Computed values

Calculations on ZrO₂ + 6.25 at.% Ca (cation basis), orthorhombic Pbca, antipolar, with 3.12% of O sites empty to balance the dopant charge (clamped to the polar phase's (111) plane at +2% biaxial strain, in its own lowest orientation, one quasi-random Zr30Ca2O62 cell) with PBEsol (remark: not checked against measurements) yield a shortest edge length of the pseudo-cubic unit cell of 5.088 Å, a length of the middle pseudocubic axis of 5.148 Å and a longest edge of the pseudocubic cell of 5.278 Å.
With r2SCAN, we obtain for ZrO₂ + 12.5 at.% Al (cation basis), orthorhombic Pbca, antipolar, with 3.12% of O sites empty to balance the dopant charge (clamped to the polar phase's (111) plane at 0% biaxial strain, in its own lowest orientation, one quasi-random Zr28Al4O62 cell) (remark: not checked against measurements) a shortest edge length of the pseudo-cubic unit cell of 5.019 Å, a length of the middle pseudocubic axis of 5.086 Å and a longest edge of the pseudocubic cell of 5.204 Å.
With r²SCAN+rVV10, we obtain for monoclinic (P21/c) Hf0.75Zr0.25O2 with Si on 6.25% of the cation sites (stress-free, one quasi-random Hf23Zr7Si2O64 cell) (remark: not checked against measurements) a shortest edge length of the pseudo-cubic unit cell of 5.100 Å, a length of the middle pseudocubic axis of 5.114 Å and a longest edge of the pseudocubic cell of 5.337 Å.
Calculations on HfO₂ + 6.25 at.% Y (cation basis), orthorhombic Pbca, antipolar, with 1.56% of O sites empty to balance the dopant charge (clamped to the polar phase's (111) plane at -1% biaxial strain, in its own lowest orientation, one quasi-random Hf30Y2O63 cell) with PBEsol (remark: not checked against measurements) yield a shortest edge length of the pseudo-cubic unit cell of 5.015 Å, a length of the middle pseudocubic axis of 5.051 Å and a longest edge of the pseudocubic cell of 5.204 Å.
Calculations on Si-substituted Hf₀.₅Zr₀.₅O₂ in the antipolar orthorhombic Pbca structure (6.25% of cation sites) with uncompensated vacancies on 1.56% of the O sublattice (stress-free, one quasi-random Hf15Zr15Si2O63 cell) with r2SCAN (remark: not checked against measurements) yield a shortest edge length of the pseudo-cubic unit cell of 5.010 Å, a length of the middle pseudocubic axis of 5.069 Å and a longest edge of the pseudocubic cell of 5.205 Å.
With r2SCAN, we obtain for P21/c-phase Hf₀.₅Zr₀.₅O₂ with 3.12% of the cation sites taken by Y and 1.56% of the anion sites taken by F (stress-free, one quasi-random Zr16Hf15YO63F cell) (remark: not checked against measurements) a shortest edge length of the pseudo-cubic unit cell of 5.147 Å, a length of the middle pseudocubic axis of 5.209 Å and a longest edge of the pseudocubic cell of 5.323 Å.
With PBEsol, we obtain for antipolar orthorhombic (Pbca) HfO2 with Er on 6.25% of the cation sites and compensating vacancies on 1.56% of the O sites (clamped to the polar phase's (001) plane at 0% biaxial strain, in its own lowest orientation, one quasi-random Hf30Er2O63 cell) (remark: not checked against measurements) a shortest edge length of the pseudo-cubic unit cell of 5.032 Å, a length of the middle pseudocubic axis of 5.058 Å and a longest edge of the pseudocubic cell of 5.240 Å.
With LDA, we obtain for Hf₀.₅Zr₀.₅O₂ in the antipolar Pbca structure with a cation-site Sn doping level of 6.25% (clamped to the polar phase's (111) plane at +2% biaxial strain, in its own lowest orientation, one quasi-random Hf15Zr15Sn2O64 cell) (remark: not checked against measurements) a shortest edge length of the pseudo-cubic unit cell of 5.022 Å, a length of the middle pseudocubic axis of 5.054 Å and a longest edge of the pseudocubic cell of 5.237 Å.
With PBEsol, we obtain for the antipolar Pbca phase of ZrO₂ with Sr and Ta substituted on 6.25% and 12.5% of the cation sites, respectively (stress-free, one quasi-random Zr26Ta4Sr2O64 cell) (remark: not checked against measurements) a shortest edge length of the pseudo-cubic unit cell of 5.036 Å, a length of the middle pseudocubic axis of 5.087 Å and a longest edge of the pseudocubic cell of 5.259 Å.
With LDA, we obtain for the antipolar Pbca phase of HfO₂ with La and P substituted on 6.25% and 6.25% of the cation sites, respectively (stress-free, one quasi-random Hf28La2P2O64 cell) (remark: not checked against measurements) a shortest edge length of the pseudo-cubic unit cell of 5.044 Å, a length of the middle pseudocubic axis of 5.054 Å and a longest edge of the pseudocubic cell of 5.192 Å.
With r²SCAN+rVV10, we obtain for polar orthorhombic (Pca21) Hf0.5Zr0.5O2 with Ca on 6.25% of the cation sites and compensating vacancies on 3.12% of the O sites (clamped to the polar phase's (001) plane at -2% biaxial strain, in its own lowest orientation, one quasi-random Hf15Zr15Ca2O62 cell) (remark: not checked against measurements) a shortest edge length of the pseudo-cubic unit cell of 4.944 Å, a length of the middle pseudocubic axis of 5.152 Å and a longest edge of the pseudocubic cell of 5.285 Å.
With LDA, we obtain for antipolar orthorhombic (Pbca) HfO2 with Gd on 6.25% of the cation sites and F on 3.12% of the anion sites (stress-free, one quasi-random Hf30Gd2O62F2 cell) (remark: not checked against measurements) a shortest edge length of the pseudo-cubic unit cell of 4.973 Å, a length of the middle pseudocubic axis of 5.031 Å and a longest edge of the pseudocubic cell of 5.197 Å.
Calculations on monoclinic (P21/c) Hf0.5Zr0.5O2 with La on 6.25% of the cation sites and W on 3.12% of the cation sites (stress-free, one quasi-random Zr15Hf14La2WO64 cell) with PBEsol (remark: not checked against measurements) yield a shortest edge length of the pseudo-cubic unit cell of 5.151 Å, a length of the middle pseudocubic axis of 5.222 Å and a longest edge of the pseudocubic cell of 5.315 Å.
Calculations on m-phase ZrO₂ (P21/c) containing lanthanum at 12.5% and tungsten at 6.25% of all cations (stress-free, one quasi-random Zr26La4W2O64 cell) with r2SCAN (remark: not checked against measurements; the monoclinic phase is strongly distorted) yield a shortest edge length of the pseudo-cubic unit cell of 5.188 Å, a length of the middle pseudocubic axis of 5.238 Å and a longest edge of the pseudocubic cell of 5.497 Å.
Calculations on Hf₀.₅Zr₀.₅O₂ + 6.25 at.% K (cation basis), orthorhombic Pbca, antipolar, with 4.69% of O sites empty to balance the dopant charge (stress-free, one quasi-random Hf15Zr15K2O61 cell) with LDA (remark: not checked against measurements) yield a shortest edge length of the pseudo-cubic unit cell of 4.953 Å, a length of the middle pseudocubic axis of 5.078 Å and a longest edge of the pseudocubic cell of 5.210 Å.
Calculations on Ga-substituted polar orthorhombic Hf₀.₅Zr₀.₅O₂ with Ga on 12.5% of cation sites and 3.12% of the O sites vacant to compensate it (clamped to the polar phase's (001) plane at 0% biaxial strain, in its own lowest orientation, one quasi-random Hf14Zr14Ga4O62 cell) with r²SCAN+rVV10 (remark: not checked against measurements) yield a shortest edge length of the pseudo-cubic unit cell of 5.015 Å, a length of the middle pseudocubic axis of 5.061 Å and a longest edge of the pseudocubic cell of 5.251 Å.